When Ni2RuY4 (C2/m, no. 12) is calculated with r²SCAN, the Ni-site Vzz is 2.29 ×10²¹ V/m², the Ni quadrupolar asymmetry parameter ηQ is 0.87, the Ni quadrupolar coupling magnitude is 8.96 MHz, the max. NQR freq. (Ni) is 5.01 MHz, the Ru-site Vzz is -7.91 ×10²¹ V/m² and the Ru quadrupolar asymmetry parameter ηQ is 0.82.